| Compound | Space group | Functional | Calculated EP at the smallest direct gap [eV] |
|---|---|---|---|
| BaGa2GeSe6 | P1 | DFT-r2SCAN | 2.96 |
| InAlSeS2 | Cmc21 | r2SCAN+rVV10 | 0.87 |